Within HSE06-D3//r2SCAN+rVV10, HCHO adsorbed on Si(100)-(2×1), with one H on each dimer atom (coverage 0.85 per nm², intact) (remark: not checked against measurements; at best metastable, as a reacted form is lower in r2SCAN+rVV10) is found to have an adsorption energy (negative if bound) of -0.25 eV. Within optB88-vdW//rev-vdW-DF2, MoO₂I/MoSi₂(101̄1) (hexagonal phase, Si termination) (remark: the same calculation in rev-vdW-DF2 missed its lab check) is found to have an adsorption energy E_ads (negative = bound) of -4.94 eV and a reaction energy to form it from solid molybdenum and gaseous HI, H₂O and H₂ of -3.50 eV. acetylacetone (enol) adsorbed on chlorinated monoclinic HfO2(-111), with 2.3 terminal Cl and 6.9 bridging Cl per nm² (intact molecule, surface coverage 0.76 nm^-2) was studied in ωB97M-V//r2SCAN+rVV10 (remark: not checked against measurements), where its adsorption energy (negative if bound) equals -0.64 eV. Si-precovered Rh(111) (9.9 Si per nm²) with adsorbed RhCl(CO)₂ (1.01 nm² of surface per periodic cell) was studied in r2SCAN+rVV10//rev-vdW-DF2 (remark: the same calculation in rev-vdW-DF2 missed its lab check on clean surfaces; a pose with a barely broken bond is lower; an adsorbed state may be short-lived; it may split as it lands; the slab's lower magnetic state isn't used), where its adsorption energy E_ads (negative = bound) equals -3.79 eV and its adsorption energy penalty vs. the clean surface (positive = weaker binding) equals 0.35 eV.